Simulation summary

[PBE] Ga2MgSiO6 [P-6m2]: theoretical smallest direct gap = 0.658 eV
[WC] Zn3HgCdS5 [R3m], +1.6% biaxial strain in the (0001) plane: directionally averaged hole effective mass (harmonic mean) = 0.343 m₀, E_strained − E_unstrained = 3.752 meV per atom, average in-plane normal stress (+ tensile, − compressive) = 1.703 GPa
[PBE] In4TeS3, 2D form: a = 5.942 angstrom, cell length b = 8.117 angstrom, mean NN distance = 2.598 angstrom, distance between the outermost atomic planes = 3.534 angstrom, minimum first-shell coordination distance d_min of S = 2.546 angstrom, maximum distance from S to its first-shell neighbors = 2.603 angstrom
[LDA] TiZrPb2O6 [P4/mmm] (remark: doubtful): m_e* = 0.73 m₀